{"formula": "TiCpCl3 adsorbed on Si/Ti-terminated Ti5Si3(0001)", "xc": "r2SCAN+rVV10//rev-vdW-DF2", "remark": "the same calculation in rev-vdW-DF2 missed its lab check on binding energies; run without spin, with rev-vdW-DF2's change with spin added; the program warned about an electronic state", "harmonic Gibbs free energy of adsorption at 10 Pa and 200 °C [eV]": -1.24, "harmonic Gibbs free energy of adsorption at 10 Pa and 300 °C [eV]": -0.96, "harmonic Gibbs free energy of adsorption at 10 Pa and 400 °C [eV]": -0.67}
{"formula": "SiH₃N(C(CH₃)(NCH(CH₃)₂))(CH(CH₃)₂) on a CoSi₂(110) surface with Co and Si atoms in its terminating layer", "xc": "r2SCAN+rVV10//rev-vdW-DF2", "remark": "the same calculation in rev-vdW-DF2 missed its lab check on binding energies; a lower, chelated state may have been missed; some starts fell apart, so it may be short-lived", "harmonic Gibbs free energy of adsorption at 10 Pa and 400 °C [eV]": 1.28}
{"formula": "Al(EtCp)Cl2 adsorbed on Al-terminated NiAl(100)", "xc": "RPBE//rev-vdW-DF2", "remark": "the same calculation in rev-vdW-DF2 missed its lab check on binding energies; an adsorbate's ring lies on the surface, and has nearly left its metal", "harmonic Gibbs free energy of adsorption at 10 Pa and 200 °C [eV]": -0.23, "harmonic Gibbs free energy of adsorption at 10 Pa and 300 °C [eV]": 0.06, "harmonic Gibbs free energy of adsorption at 10 Pa and 400 °C [eV]": 0.36}
{"formula": "CH3I adsorbed on Al-terminated D023-ZrAl3(110)", "xc": "optB88-vdW//rev-vdW-DF2", "remark": "the same calculation in rev-vdW-DF2 missed its lab check on binding energies", "harmonic Gibbs free energy of adsorption at 10 Pa and 200 °C [eV]": 0.55, "harmonic Gibbs free energy of adsorption at 10 Pa and 300 °C [eV]": 0.76, "harmonic Gibbs free energy of adsorption at 10 Pa and 400 °C [eV]": 0.97}
{"formula": "CO on η2-CuAl(001) with mixed Al/Cu termination (cell axes ordered b < c < a)", "xc": "r2SCAN+rVV10//rev-vdW-DF2", "remark": "the same calculation in rev-vdW-DF2 missed its lab check on binding energies", "harmonic Gibbs free energy of adsorption at 10 Pa and 200 °C [eV]": 0.30, "harmonic Gibbs free energy of adsorption at 10 Pa and 300 °C [eV]": 0.52, "harmonic Gibbs free energy of adsorption at 10 Pa and 400 °C [eV]": 0.74}
{"formula": "SiF₂ on the Si-terminated ZrSi₂(021) surface (axes c < a < b)", "xc": "r2SCAN+rVV10//rev-vdW-DF2", "remark": "the same calculation in rev-vdW-DF2 missed its lab check on binding energies", "harmonic Gibbs free energy of adsorption at 10 Pa and 200 °C [eV]": -1.27, "harmonic Gibbs free energy of adsorption at 10 Pa and 300 °C [eV]": -1.02, "harmonic Gibbs free energy of adsorption at 10 Pa and 400 °C [eV]": -0.77}
{"formula": "adsorbed CH₃C(CH₂)OH on W(110)", "xc": "r2SCAN+rVV10//rev-vdW-DF2", "remark": "the same calculation in rev-vdW-DF2 missed its lab check on binding energies", "harmonic Gibbs free energy of adsorption at 10 Pa and 200 °C [eV]": -1.05, "harmonic Gibbs free energy of adsorption at 10 Pa and 300 °C [eV]": -0.76, "harmonic Gibbs free energy of adsorption at 10 Pa and 400 °C [eV]": -0.48}
{"formula": "C₂H₆ adsorbed on Al/Cu-terminated θ-CuAl₂(101)", "xc": "optB88-vdW//rev-vdW-DF2", "remark": "the same calculation in rev-vdW-DF2 missed its lab check on binding energies", "harmonic Gibbs free energy of adsorption at 10 Pa and 200 °C [eV]": 0.68, "harmonic Gibbs free energy of adsorption at 10 Pa and 300 °C [eV]": 0.86, "harmonic Gibbs free energy of adsorption at 10 Pa and 400 °C [eV]": 1.03}
{"formula": "adsorbed Al(CH₃)Cl₂ on Rh(100)", "xc": "RPBE//rev-vdW-DF2", "remark": "the same calculation in rev-vdW-DF2 missed its lab check on binding energies; some starts fell apart, so it may be short-lived", "harmonic Gibbs free energy of adsorption at 10 Pa and 200 °C [eV]": 0.23, "harmonic Gibbs free energy of adsorption at 10 Pa and 300 °C [eV]": 0.49, "harmonic Gibbs free energy of adsorption at 10 Pa and 400 °C [eV]": 0.75}
{"formula": "SiH₃I* on Si-terminated Mo₅Si₃(110)", "xc": "optB88-vdW//rev-vdW-DF2", "remark": "the same calculation in rev-vdW-DF2 missed its lab check on binding energies; some starts fell apart, so it may be short-lived", "harmonic Gibbs free energy of adsorption at 10 Pa and 200 °C [eV]": -0.06, "harmonic Gibbs free energy of adsorption at 10 Pa and 300 °C [eV]": 0.20, "harmonic Gibbs free energy of adsorption at 10 Pa and 400 °C [eV]": 0.45}
{"formula": "adsorbed Ru(CO)₅ on Ru(0001)", "xc": "r2SCAN+rVV10//rev-vdW-DF2", "remark": "the same calculation in rev-vdW-DF2 missed its lab check on binding energies; a ligand is bound by another atom than usual; some starts fell apart, so it may be short-lived", "harmonic Gibbs free energy of adsorption at 10 Pa and 200 °C [eV]": -3.82, "harmonic Gibbs free energy of adsorption at 10 Pa and 300 °C [eV]": -3.50, "harmonic Gibbs free energy of adsorption at 10 Pa and 400 °C [eV]": -3.19}
{"formula": "W((CH3)3CN)2(N(CH3)2)2 adsorbed on Si-terminated tetragonal WSi2(112)", "xc": "r2SCAN+rVV10//rev-vdW-DF2", "remark": "the same calculation in rev-vdW-DF2 missed its lab check on binding energies", "harmonic Gibbs free energy of adsorption at 10 Pa and 200 °C [eV]": -1.65, "harmonic Gibbs free energy of adsorption at 10 Pa and 300 °C [eV]": -1.26, "harmonic Gibbs free energy of adsorption at 10 Pa and 400 °C [eV]": -0.87}
{"formula": "SiI3CH3 adsorbed on Si/Ti-terminated C54-TiSi2(131) (axes a < b < c)", "xc": "optB88-vdW//rev-vdW-DF2", "remark": "the same calculation in rev-vdW-DF2 missed its lab check on binding energies; an adsorbate has partly split; some starts fell apart, so it may be short-lived", "harmonic Gibbs free energy of adsorption at 10 Pa and 200 °C [eV]": -1.44, "harmonic Gibbs free energy of adsorption at 10 Pa and 300 °C [eV]": -1.18, "harmonic Gibbs free energy of adsorption at 10 Pa and 400 °C [eV]": -0.93}
{"formula": "CH₃CH₂NCH₂* on Al-terminated Ni₂Al₃(101̄1)", "xc": "r2SCAN+rVV10//rev-vdW-DF2", "remark": "the same calculation in rev-vdW-DF2 missed its lab check on binding energies", "harmonic Gibbs free energy of adsorption at 10 Pa and 200 °C [eV]": -1.34, "harmonic Gibbs free energy of adsorption at 10 Pa and 300 °C [eV]": -1.06, "harmonic Gibbs free energy of adsorption at 10 Pa and 400 °C [eV]": -0.78}
{"formula": "adsorbed (CH₃)₃CNH₂ on Pt(111)", "xc": "r2SCAN+rVV10//rev-vdW-DF2", "remark": "the same calculation in rev-vdW-DF2 missed its lab check on binding energies", "harmonic Gibbs free energy of adsorption at 10 Pa and 200 °C [eV]": -0.50, "harmonic Gibbs free energy of adsorption at 10 Pa and 300 °C [eV]": -0.23, "harmonic Gibbs free energy of adsorption at 10 Pa and 400 °C [eV]": 0.03}
{"formula": "adsorbed IrO₃ on Ir(100)", "xc": "rev-vdW-DF2", "remark": "this method missed its lab check on binding energies; some starts fell apart, so it may be short-lived", "harmonic Gibbs free energy of adsorption at 10 Pa and 200 °C [eV]": -2.47, "harmonic Gibbs free energy of adsorption at 10 Pa and 300 °C [eV]": -2.18, "harmonic Gibbs free energy of adsorption at 10 Pa and 400 °C [eV]": -1.89}
{"formula": "SiCl₃I–MoSi₂(110) adsorption system (tetragonal substrate, molybdenum/silicon surface termination)", "xc": "optB88-vdW//rev-vdW-DF2", "remark": "the same calculation in rev-vdW-DF2 missed its lab check on binding energies", "harmonic Gibbs free energy of adsorption at 10 Pa and 200 °C [eV]": -1.04, "harmonic Gibbs free energy of adsorption at 10 Pa and 300 °C [eV]": -0.79, "harmonic Gibbs free energy of adsorption at 10 Pa and 400 °C [eV]": -0.54}
{"formula": "AlH₂Cl adsorbed on the Al/Ru-terminated RuAl(110) surface", "xc": "r2SCAN+rVV10//rev-vdW-DF2", "remark": "the same calculation in rev-vdW-DF2 missed its lab check on binding energies; the slab's lower magnetic state isn't used", "harmonic Gibbs free energy of adsorption at 10 Pa and 200 °C [eV]": -3.13, "harmonic Gibbs free energy of adsorption at 10 Pa and 300 °C [eV]": -2.89, "harmonic Gibbs free energy of adsorption at 10 Pa and 400 °C [eV]": -2.65}